Calculated properties

| crystal | symmetry | functional | remark | average volume per atom [Å3/atom] |
|---|---|---|---|---|
| tetragonal MnFe2Ni | I4/mmm, No. 139 | PBEsol | doubtful | 10.7 |
| HfTaSb2 | P21 | LDA | - | 20.1 |
| orthorhombic CsO2Cl | Cmcm, No. 63 | r2SCAN | - | 23.0 |
| monoclinic Sb2STe2 | P2/m, No. 10 | vdW-DF3-opt2 | - | 30.1 |